First-principles data

Within revPBE0, Mg<sub>3</sub>Zn<sub>3</sub>S<sub>2</sub>Se<sub>4</sub> in Cm (+1% uniaxial strain along [010]) is found to have a calculated smallest direct gap of 3.787 eV.